compound	symmetry	functional	remark	isotropic Poisson ratio (VRH)
rhombohedral SnMgH6	R-3	DFT (PBEsol)	doubtful: two programs disagree under PBEsol	0.113